DFT results

LaNa2SiO4F in I4/mcm, No. 140 by GGA-PBEsol => magnetization M 0.0 μB/atom
Pt2Nb in I4/mmm, No. 139 by r²SCAN => calculated Eg 0.0 eV
Cs2NiVF6 in Fm-3m by r²SCAN+U => crystal density 5.36 g/cm³
PdTlCsF6 in F-43m, No. 216 by DD-r²SCANH with spin-orbit coupling => calculated Eg 5.5 eV
(110)-oriented NiY surface in Pm-3m, No. 221, NSP calculation by r²SCAN => work function φ 3.2 eV
MoFeP in P-62m by GGA-PBE => crystal density 8.29 g/cm³, decomposition energy (negative if stable) 37 meV atom⁻¹, cohesive energy (E_coh) 5.48 eV atom⁻¹, density of states at the Fermi level 0.99 per eV per atom
Cu4YO8Cl in I4/mmm, No. 139, element: Li by r²SCAN => calculated energy gap Eg of the lithium-filled host 0.00 eV
Al8Sr14Ge3 in R-3, No. 148 by HSE => calculated direct band gap 0.34 eV